formula & space group & case & functional & density of states within about 0.4 eV of the Fermi level [states/eV per atom] \\
\hline
NbReS2Te2 & Imm2 & neutral Te-on-S antisite (next to 1 Nb and 2 Re), 36-atom cell & r2SCAN+SOC & 0.486 \\
SnGe2 & I41/amd & - & HSE06 & 0.032 \\